We ran transition-state theory on r2SCAN+rVV10 on a lone Mn adatom on biaxially stretched single-layer WS2 (1.5% tensile strain) (remark: this method missed its lab check on barriers; may depend on the cell and k-mesh; functionals disagree on its spin) and found that its rate per path of hopping in the easiest direction (25 °C) is 2.3e+09 s⁻¹, its rate per path of hopping in the easiest direction (100 °C) is 1.1e+10 s⁻¹, its rate per path of hopping in the easiest direction (250 °C) is 6.3e+10 s⁻¹ and its rate per path of hopping in the easiest direction (400 °C) is 1.7e+11 s⁻¹.

We ran transition-state theory on r2SCAN+rVV10 on a single In adatom on Ru(0001), with a full layer of H in fcc hollows (remark: this method missed its lab check on barriers) and found that its rate per path of hopping in the easiest direction (25 °C) is 5.5e+10 s⁻¹.

We ran transition-state theory on PBEsol with r2SCAN+rVV10's prefactor on a lone W adatom on the Ta-alloyed Mo(110) surface, with Ta in 25% of top-layer sites (remark: not checked against measurements; the added element's arrangement is assumed) and found that its rate per path of hopping in the easiest direction (25 °C) is 6.1e-11 s⁻¹, its rate per path of hopping in the easiest direction (100 °C) is 2e-06 s⁻¹, its rate per path of hopping in the easiest direction (250 °C) is 0.29 s⁻¹ and its rate per path of hopping in the easiest direction (400 °C) is 200 s⁻¹.

We ran transition-state theory on rev-vdW-DF2 with r2SCAN+rVV10's prefactor on a single P atom adsorbed on clean AlN(10-10) (remark: the same calculation in r2SCAN+rVV10 missed its lab check on barriers) and found that its rate per path of hopping in the easiest direction (25 °C) is 5.8e-08 s⁻¹, its rate per path of hopping in the easiest direction (100 °C) is 0.00063 s⁻¹, its rate per path of hopping in the easiest direction (250 °C) is 25 s⁻¹ and its rate per path of hopping in the easiest direction (400 °C) is 8900 s⁻¹.